Simulation summary

The (001) facet of FeSeS (P213, #198) (13.8-Å-thick slab) was studied in TASK, where its E_vac − E_CBM equals 3.69 eV.